First-principles data

r2SCAN+rVV10 predicts that a parallel-plate capacitor of wurtzite-type AlN(0001) with both Mo(110) plates grounded (12 cation planes thick, bcc Mo strained to fit the film, abrupt single-domain model, planes counted from the interface that the polarization points away from) (remark: not checked against measurements) has an out-of-plane polar cation-anion offset in cation plane 1 of 0.60 Å, an out-of-plane polar cation-anion offset in cation plane 2 of 0.59 Å, an out-of-plane polar cation-anion offset in cation plane 3 of 0.59 Å, an out-of-plane polar cation-anion offset in cation plane 4 of 0.59 Å, an out-of-plane polar cation-anion offset in cation plane 5 of 0.59 Å and an out-of-plane polar cation-anion offset in cation plane 6 of 0.60 Å.